{"formula": "MgCrV(PO4)2F2", "sg": "P1", "xc": "r²SCAN+U", "calculated direct band gap [eV]": 1.61}
{"formula": "Hf4InN", "sg": "P2/m", "xc": "r2SCAN", "ħω_p [eV]": 2.22, "v_F,rms [×10⁵ m/s]": 2.93, "product of resistivity and mean free path [×10⁻¹⁶ Ω m²]": 31.5, "smallest intraband plasma frequency [eV]": 1.77, "largest principal value of ω_p [eV]": 2.84, "ρ × λ (best axis) [×10⁻¹⁶ Ω m²]": 20.7}
{"formula": "HfPtGa5", "sg": "P4/mmm", "xc": "r2SCAN", "imaginary part of the dielectric constant due to interband transitions at 3 eV": 18, "imaginary part of the dielectric constant due to interband transitions at 5 eV": 10}
{"formula": "La2MnPt3Sb4", "sg": "P-4m2", "xc": "r2SCAN", "n(Pt 5d) per atom summed over filled states": 9.1, "mean energy of the filled platinum 5d states measured from the Fermi level [eV]": -3.96, "n(Sb 5s) per atom summed over filled states": 1.6, "mean energy of the filled antimony 5s states measured from the Fermi level [eV]": -10.29, "n(Sb 5p) per atom summed over filled states": 3.5, "mean energy of the filled antimony 5p states measured from the Fermi level [eV]": -4.15}